First-principles data

## B3 C1 Ni8 (P422, no. 89)
SevenNet-l3i5 (machine-learned potential) results
ΔE$_{f}$: -0.14 eV/atom